First-principles data

[PBEsol] MgCdSc3Ag [I4/mmm, #139], (110)-plane biaxial strain: +1%: density of states within about 0.4 eV of the Fermi energy = 1.027 states/eV per atom, E_strain = 1.279 meV atom⁻¹, mean in-plane normal stress in the tension-positive convention = 0.943 GPa
[HSE06] Cr2Al [P-3m1, #164], parallel magnetic moments: density of states within about 0.4 eV of the Fermi energy = 0.389 states/eV per atom, highest spin moment of any atom = 0.000 μB [experiment: Cr2Al (I4/mmm): ordered moment 0.9 μB (for Cr, neutron diffraction)]